| Crystal | Symmetry | Case | Functional | Remark | Harmonic average of the effective mass of holes over crystal directions [mₑ] |
|---|---|---|---|---|---|
| Nb2O5 | Pmmn | - | LDA | - | 2.144 |
| Li8O6Zr | R-3 | - | PBE | - | 1.302 |
| AlAsGaSb | R3m | - | PBEsol+D3 | - | 0.125 |
| ferroelectric orthorhombic O2Zr | - | - | PBEsol | - | 1.929 |
| GeSe | - | two-dimensional crystal, uniaxial strain ε_xx = +0.8%, x ∥ shortest lattice vector | LDA | - | 0.121 |
| LiMg6InO8 | P4/mmm | +1.5% biaxial strain in the (110) plane, other dimensions held | PBE | doubtful | 1.488 |
| BiCl | C2/m | - | r2SCAN+D3(BJ) | - | 0.329 |
| O11Pb9Ti | P4 | -2.25% biaxial strain in (001), no Poisson relaxation | LDA | - | 1.445 |